First-principles data

DD-PBE0 on HSE06 geometries predicts that the point defect Ti_{Si} in β-Si3N4 (charge state -2, S = 1, approximately Cs symmetry) has a combined contribution of all nitrogen atoms to the net spin magnetisation of 0.31 electrons, a combined contribution of all silicon atoms to the net spin magnetisation of 0.22 electrons and a combined contribution of all titanium atoms to the net spin magnetisation of 1.47 electrons.